First-principles data

We ran LDA on a (010)-oriented surface of CdSnZnO₃ (cadmium tin zinc oxide) (space group P2₁/m) (8.8 Å thick) and found that its EA is 4.50 eV.
When a V(O)⁰ center (site 1 of 3) in Na₄FeO₃ (sodium iron oxide) (space group Cc) (32-atom supercell, referenced to the pure elements) is calculated with HSE06 (remark: doubtful: it includes the strain energy of another functional's geometry), the formation enthalpy is 4.88 eV.
When BaNb₇O₉ (barium niobium oxide) (space group P4/mmm) is calculated with PBEsol+DMFT, the maximum long-time d-shell magnetic moment in the paramagnetic phase is 0.100 μ_B and the largest instantaneous d-shell magnetic moment is 1.578 μ_B.
When TaNbSe8 (space group P422) is calculated with r2SCAN, the atomic volume is 22.9 Å3/atom.
When CrMn₂Al intermetallic (space group P4/mmm) is calculated with LDA (remark: doubtful: it includes the strain energy of another functional's geometry), the formation energy from the elements is 0.43 eV/atom.
When a Te(Zr)⁰ center in Zr₂N₂Te (space group P-3m1) (30 atoms/cell) is calculated with HSE06, the density of states N(E) averaged over approximately EF ± 0.4 eV is 0.063 states/eV per atom.
We ran HSE06 on Bi substituting for As (site 4 of 5) in Ga7AlP3As5 (space group Cm) (1 in 10) (remark: doubtful: it includes the strain energy of another functional's geometry) and found that its substitution energy E_sub is 1.45 eV.
We ran HSEsol on a sheet of AlAsSiS (space group P3m1) (1 layer) and found that its electron effective mass is 0.62 m0.
We ran PBEsol+D3(BJ) on a Naᵢ⁰ center in Cs₂NaTlF₆ (cesium sodium thallium fluoride) (space group Fm-3m) (40-atom supercell, referenced to the pure elements) (remark: doubtful: it includes the strain energy of another functional's geometry) and found that its formation enthalpy is -0.64 eV.
We ran MEAM (force field) on Mn₃Co₂ intermetallic (space group C2/c) and found that its Hill shear modulus is 48.88 GPa, its E_Hill is 133.6 GPa, its νH is 0.366, its vL (polycrystal) is 5.351 km/s, its transverse acoustic velocity vT in polycrystalline form is 2.458 km/s and its θD from elastic constants is 364.2 K.
We ran GW (G0W0 from PBE) on a Nb(Ta) center in K₄Ta₃BiO₁₂ (potassium tantalum bismuth oxide) (space group Im-3m) (1/6 substitution) and found that its calculated largest energy gap near the Fermi level is 2.268 eV and its calculated ε(lowest unoccupied) − ε(highest occupied) is 2.268 eV.
When Sb₂SeTe₂ (space group P2₁/m) is calculated with rVV10, the formation energy from the elements is -0.15 eV/atom.
We ran r2SCAN on O substituting for N (site 3 of 4) in Sc7AlN8 (space group P2/m) (1 in 16) and found that its lattice constant a is 5.463 Å, its b-axis lattice constant is 3.132 Å, its lattice parameter c is 10.42 Å, its average nearest-neighbor distance at the 6-coordinate dopant site is 2.267 Å and its change in cell volume per atom is -0.233 %.
When a neutral Hf vacancy in LaHf2Zn9 (space group R-3m) (36-atom cell) is calculated with PBEsol, the density of states N(E) averaged over approximately EF ± 0.4 eV is 0.564 states/eV per atom.
When Sc₈Ag₄Zn₃Cd intermetallic (space group Fmm2) is calculated with PET-OMat-S (machine-learned potential), the atomic volume is 20.0 Å3/atom.
When a Sr(In)⁰ center (next to 11 In and 1 Sr) in SrIn₈ intermetallic (space group I4/mmm) (In-rich environment, 27 atoms per supercell) is calculated with HSE06 (remark: doubtful: it includes the strain energy of another functional's geometry), the formation enthalpy is 0.65 eV.
When a Hᵢ⁰ center in ScPdCuSn intermetallic (space group F-43m) (32 atoms/cell) is calculated with HSE06, the density of states N(E) averaged over approximately EF ± 0.4 eV is 0.225 states/eV per atom.
We ran TASK on a V(S)⁰ center (next to 3 Hf) in HfPtS₄ (hafnium platinum sulfide) (space group P-3m1) (24 atoms/cell) and found that its net spin magnetization integrated over the cell is 2 μ_B and its maximum site-projected spin moment is 0.347 μ_B.
When Ge substituting for Si in La4Si2Sb (space group I-42d) (1 in 8) is calculated with MACE-MPA-0 (machine-learned potential), the substitution energy E_sub is -0.42 eV.
When a (010)-oriented Ni₂Ti₂GeSi surface (space group Pmc2₁) (7.0 Å thick) is calculated with HSE06, the calculated energy gap is 0.00 eV.
When a (11-20)-oriented GaBP₂ surface (space group P3m1) (8.7 Å thick) is calculated with HSE06, the mean NN distance is 2.071 Å, the vertical distance between the film's topmost and bottommost nuclei is 8.194 Å and the closest atom–atom distance is 1.846 Å.
We ran PBEsol on the (010) surface of Ba2CaF6 (space group Immm) (8.9 Å film) and found that its surface energy per unit area is 1.27 J/m2.
When a (110)-oriented surface of V₃S₄ (vanadium sulfide) (space group C2/m) (12.2 Å thick) is calculated with r2SCAN (remark: not the ground state; doubtful), the density of states N(E) averaged over approximately EF ± 0.2 eV is 0.355 states/eV per atom, the spin polarisation in the vicinity of the Fermi level is 49.06 % and the maximum site-projected spin moment is 1.967 μ_B.
We ran LDA on a (110)-oriented Li₃SbO₄ surface (space group P2/c) (7.6 Å thick) and found that its ionization energy is 4.76 eV.